We ran GGA-PBEsol on Mg2Sn2P3As (space group C2) (+0.75% equibiaxial strain in (001)) and found that its volume per atom is 25.7 Å³/atom. We ran HSEsol on MnGa (space group P213) (at 15 GPa) (remark: without LO-TO splitting) and found that its highest Γ-point phonon frequency is 300 cm⁻¹. We ran PBEsol+DMFT on CuSnF6 (space group P-1) (under uniaxial strain of -1.5% in the [010] direction) and found that its maximum long-time d-shell magnetic moment in the paramagnetic phase is 0.970 μB and its max. instantaneous d moment is 0.987 μB. We ran LDA on Nb5Cr (space group Cmmm) (remark: doubtful: it includes the strain energy of another functional's geometry) and found that its formation enthalpy is 0.09 eV/atom. We ran rVV10 on Hf2TiS5Se (space group Cm) (under uniaxial strain of +4.5% in the [100] direction) and found that its E(ε) − E(0) is 3.558 meV atom⁻¹ and its applied uniaxial stress (σ > 0 for tension) is 1.012 GPa. We ran GGA-PBEsol on Sr2Ag2MgO2Se2 (space group I4/mmm) and found that its stiffness matrix element C13 is 43.58 GPa, its stiffness matrix element C33 is 95.76 GPa, its stiffness matrix element C44 is 38.76 GPa, its Poisson's ratio (Hill) is 0.257, its longitudinal sound speed in the polycrystalline material is 4.596 km s⁻¹ and its polycrystalline transverse sound velocity is 2.629 km s⁻¹. When PbCd3Se2Te2 (space group Cm) is calculated with GGA-PBEsol, the mean distance between the Cd site and its first-shell neighbors is 2.912 Å. We ran LDA on Te2AsPI2 (space group Pm) and found that its volume per atom is 29.5 Å³/atom. We ran RPA@r²SCAN on MgRhPdZn (space group F-43m) and found that its formation enthalpy is -0.60 eV/atom. When Au3Cu (space group Pmm2) is calculated with r²SCAN, the DOS near E_F (about ±0.2 eV) is 0.301 states/eV per atom, the average v_F is 11.52 10⁵ m/s, the unscreened plasma energy averaged over polarisation directions is 8.456 eV and the orientation-averaged ρλ product is 8.593 10⁻¹⁶ Ω m². We ran PET-OMat-S (machine-learned potential) on HfVB4 (space group Pmmm) (1/1 superlattice) and found that its polycrystalline shear modulus in the Voigt-Reuss-Hill approximation is 221.9 GPa, its VRH Young's modulus is 517.3 GPa, its Poisson's ratio (Hill) is 0.165, its longitudinal sound speed in the polycrystalline material is 8.114 km s⁻¹, its polycrystalline transverse sound velocity is 5.138 km s⁻¹ and its Debye temperature from elastic wave velocities is 809.6 K. When PdSnTe (space group F-43m) is calculated with GGA-PBEsol, the stiffness matrix element C44 is 15.90 GPa, the unscreened plasma energy averaged over polarisation directions is 1.805 eV, the orientation-averaged ρλ product is 69.53 10⁻¹⁶ Ω m², the Poisson's ratio (Hill) is 0.383, the longitudinal sound speed in the polycrystalline material is 3.722 km s⁻¹ and the polycrystalline transverse sound velocity is 1.620 km s⁻¹.